First-principles data

| Crystal | Symmetry | Case | Method | Remark | Result |
|---|---|---|---|---|---|
| amorphous SiO2 on amorphous InGaZnO4 (model 2) | - | Si atom (bonded to 3 O at 1.61 to 1.62 Å and 1 N at 1.69 Å; bonded to the added N; 5.2 Å into the amorphous SiO2 from the interface) at an O vacancy with added NH (charge 0; 6.3 Å into the amorphous SiO2 from the interface) in a stack | r2SCAN ΔSCF on HSE06 geometries | atoms' shifts narrowly missed their lab check; one small model of the interface; the frozen core made Si's shifts 12% too large in test molecules | Si 2p core-level shift relative to the same atom in the defect-free structure -0.42 eV |
| m-HfO2(-111) chlorinated to 9.2 Cl per nm² | - | reaction Hf* + 4 Cl* + 2 CO(g) → Hf vacancy + HfCl4(CO)2(g) at a top Hf atom (originally bonded to 4 O and 3 Cl), 1.31 nm² cell | HSE06-D3(BJ)//r2SCAN+rVV10 | not checked against measurements; includes the strain of a crowded layer; may include a rearrangement of the surface | overall reaction energy per removed atom 1.34 eV |
| substrate-free Hf0.5Zr0.5O2 film 16 cation layers thick, cut parallel to the (011) plane of the monoclinic P21/c crystal | - | Hf and Zr in alternate planes, bare | r2SCAN+rVV10 | not checked against measurements | CN_eff (cation layer 1 from the higher-E_vac side) 5.3; CN_eff (cation layer 2 from the higher-E_vac side) 6.4; CN_eff (cation layer 3 from the higher-E_vac side) 6.8; CN_eff (cation layer 4 from the higher-E_vac side) 6.7; CN_eff (cation layer 5 from the higher-E_vac side) 6.8; CN_eff (cation layer 6 from the higher-E_vac side) 6.7 |
| Li-P co-doped wurtzite GaN with 8.33% Li and 8.33% P on the cation sites | - | stress-free, one quasi-random Ga40Li4P4N48 cell, single domain | HSE06 hybrid DFT | the same calculation in r2SCAN+rVV10 missed its lab check; functionals disagree widely | piezoelectric modulus d33 1.7 pm/V; effective thin-film piezoelectric constant d33,f, clamped in plane, along c 0.99 pm/V |
| gas-phase reaction PdI → Pd + I | - | - | CCSD(T)//PBE0-D3(BJ) | not checked against measurements | DH_298 (bond dissociation enthalpy) 191.1 kJ/mol |
| bare Co(0001) | - | C atom (in CH3Al; bonded to 3 H and Al) of reacted AlMe2Cl (split into CH3Al (on Co), CH3 (on Co) and Cl (on Co)), coverage 1.19 per nm² | PBEsol ΔSCF on r2SCAN+rVV10 geometries | not checked against measurements; other products may be lower; the hole is probably overscreened in this small cell | shift in C 1s binding energy from that of C bonded to 3 H and Al in gas-phase dimethylaluminum chloride (DMAC), after adding the surface's pre-adsorption work function -1.19 eV |
| Si(100)-(2×1) surface with every surface dimer terminated by one F per atom | - | etch step (*Si)2SiF2 + HF(g) → (*Si)SiF3 + *SiH (HF breaking the Si-Si back bond; once the site has reacted with 1 F2), 1.18 nm² cell | r2SCAN+rVV10 | - | Si-F separation at the saddle point (bond formed in the reaction) 1.82 Å; Si-H separation at the saddle point (bond formed in the reaction) 1.87 Å; F-H separation at the saddle point (bond broken in the reaction) 1.10 Å; Si–Si distance at the saddle point, bond broken by the reaction 2.78 Å; minimum possible magnitude of the TS imaginary frequency 662 cm⁻¹ |
| elementary step *Hf(NH) → *HfN + *H over Hf/N-terminated HfN(100) | - | - | harmonic transition-state theory on rev-vdW-DF2 | this method missed its lab check on barriers; the program warned about an electronic state; the barrier may be too low, as DFT didn't follow the whole path | log10 of the forward rate coefficient in s⁻¹ at 200 °C 3.5; log10 of the forward rate coefficient in s⁻¹ at 300 °C 5.0; log10 of the forward rate coefficient in s⁻¹ at 400 °C 6.1; 300 °C reverse rate constant per site at unit coverages, log10(k/s⁻¹) 5.0 |
| alpha-As2Te3 | C2/m | Ta on As's site, on the 4i site with 6 Te neighbours at a mean 2.87 Å | HSE06 hybrid DFT | this charge state isn't settled | nearest-neighbour Ta–Te distance, charge state +2 2.61 Å; Ta off-site displacement, q = +2 0.06 Å; nearest-neighbour Ta–As distance, charge state 0 2.69 Å; Ta off-site displacement, q = 0 0.60 Å; nearest-neighbour Ta–As distance, charge state -1 2.68 Å; Ta off-site displacement, q = -1 0.58 Å |
| short-circuited Pt(001)/BaTiO3(001)/Pt(001) capacitor with a tetragonal P4mm film | - | 9 cation planes thick, ending in TiO2, fcc Pt strained to fit the film, abrupt single-domain model, polarity named as it started | spin-polarized r2SCAN+rVV10 on geometries relaxed without spin | the same calculation in HSE06 missed its lab check; the film is so thin that its interfaces distort its middle; the film lost most of its polarization as it relaxed; carriers spilled into the film in r2SCAN+rVV10, so barriers and fields reflect a pinned band edge, not the interface | conduction-band offset from the electrode Fermi level (P away from the interface) 0.00 eV; electron Schottky barrier height with polarization pointing toward the interface -0.06 eV; hole injection barrier at the electrode from which the polarization points away 2.18 eV; hole Schottky barrier height with polarization pointing toward the interface 2.23 eV |
| pristine Cu(111) | - | O atom (bonded to N) of intact adsorbed NO, coverage 1.14 per nm² | PBEsol ΔSCF on r2SCAN+rVV10 geometries | - | binding energy of the O 1s photoemission line (zero at the Fermi level, calibrated using one measured line) 530.74 eV |
| CH3N* → CH2N* + H* on Co/Si-terminated CoSi(100) | - | - | harmonic transition-state theory on r2SCAN+rVV10//rev-vdW-DF2 | the same calculation in rev-vdW-DF2 missed its lab check on barriers; the slab's lower magnetic state isn't used | log10 of the forward rate coefficient in s⁻¹ at 200 °C 7.6; log10 of the forward rate coefficient in s⁻¹ at 300 °C 8.5; log10 of the forward rate coefficient in s⁻¹ at 400 °C 9.1; 300 °C reverse rate constant per site at unit coverages, log10(k/s⁻¹) 10.8 |
| gaseous PN⁺ | - | doublet, cation of: phosphorus mononitride | ωB97X-D3(BJ) | - | net atomic charge of phosphorus in the Hirshfeld scheme 0.91 e; net atomic charge of nitrogen in the Hirshfeld scheme 0.09 e; spin population (Hirshfeld) of the phosphorus atom 0.07; spin population (Hirshfeld) of the nitrogen atom 0.93 |
| clean Ge(001)-(2×1) with a top layer of Sb | - | reaction 2 Sb (top layer) → Sb2(g) + a dimer vacancy (desorption of a group V dimer) at the two atoms of one dimer (bare Sb and bare Sb), 2.56 nm² cell | RPBE//r2SCAN+rVV10 | not checked against measurements; for the first to leave a perfect terrace | E_rxn to fully separated products 3.15 eV |
| oxygen-deficient wurtzite Zn0.67Mg0.33O (6.25% of O sites vacant, no charge compensation) | - | stress-free, one quasi-random Zn32Mg16O45 cell, lowest unconstrained path found for polarization reversal in 48 formula units | r2SCAN meta-GGA | not checked against measurements | barrier height for polarization switching 54.4 meV per formula unit |
| the gas-phase ion-pair formation e⁻ + SnEtCl → SnCl⁻ + C2H5⁺ + e⁻ | - | - | CCSD(T)//ωB97X-D3(BJ) | not checked against measurements | 0 K thermochemical threshold energy 8.92 eV |
| interfacial Pd in the Cu(111)/SiO2(0001) coincidence interface (crystalline SiO2, α-quartz structure, O-terminated) | - | one solute atom per 0.66 nm², matched at 4:1 surface cells, rotated by 0°, SiO2 strained by 2.8% and 2.8% | r2SCAN meta-GGA | not checked against measurements; an idealized interface, with no sites tried inside the SiO2 | solute binding energy at the most stable site relative to a substitutional site in bulk Cu, negative if bound 0.01 eV |
| amorphous mixed oxide of indium, gallium and zinc in the atomic proportions 4:1:1 | - | Ga atom (bonded to 4 O; 2.99 Å from the defect) at an O vacancy holding two H (charge 0; as two H on metals; the missing O was bonded to 2 In, 1 Ga and 1 Zn; nearest metals Ga at 2.0 Å, In at 2.4 Å, Zn at 2.4 Å, In at 2.5 Å and In at 3.2 Å) | LAK on r2SCAN geometries | such values missed their lab check; a learned potential made the glass | C_Q(⁷¹Ga) 14.4 MHz |
| gaseous NI2 | - | name: nitrogen diiodide | CCSD(T)//ωB97X-D3(BJ) | not checked against measurements | IE_v 8.71 eV; vertical electron affinity EA_v 2.09 eV; adiabatic EA with the anion optimized to a complex of weakly interacting fragments 2.33 eV; vertical photodetachment energy of the anion (loosely associated fragments) 3.62 eV |
| CH2CCHCCH2 adsorbed on Mo(111) | - | - | r2SCAN+rVV10//rev-vdW-DF2 | the same calculation in rev-vdW-DF2 missed its lab check | E_form using CH4 gas and H2 gas as references 4.35 eV |
| underdense amorphous InGaZnO4 of density 5.24 g/cm³ | - | In atom (bonded to 5 O at 2.02 to 2.53 Å), defect-free, quenched sample 3 | HSE06 on r2SCAN geometries | such values missed their lab check, which had only other elements; a learned potential made the glass | C_Q(¹¹⁵In) -417 MHz |
| amorphous-phase Y2Si2O7 | - | reaction Si-O + H2O → Si-OH + H-O of one molecule with one Si-O bond, at one 1.64 Å bond picked as typical, with the attacked Si bonded to 4 O, and the leaving O to 1 Si and 2 Y at angles of 97° and 124° to the bond | PBE0-D3(BJ) on r2SCAN+rVV10 geometries | a learned potential made the glass; the highest of 2 saddles; a higher saddle may lie on the way | computed Γ-point band gap of the cell at the transition state 6.58 eV |
| gas-phase dissociation Te(SMe)2 → Te(SMe) + SMe | - | - | CCSD(T)//ωB97X-D3(BJ) | not checked against measurements | bond dissociation energy D_0 2.11 eV |
| 4H-SiC | P63mc | As on Si's site next to a vacancy of C, 4H polytype, charge +2, spin 1/2, on the hexagonal site of C and the hexagonal site of Si, about C3v symmetry, nucleus: Si with 4 C at 1.87 to 1.90 Å, 3.15 Å from the atom with the most spin, mean of 3 alike | HSE06 hybrid DFT | - | spin-up minus spin-down electron count in the atom's Voronoi cell 0.012 electrons; site-projected net spin of s character (PAW sphere) 0.001 electrons; l = 1 component of the spin population in the atom's PAW sphere 0.005 electrons; N_d↑ − N_d↓ in the atom's PAW sphere 0.003 electrons |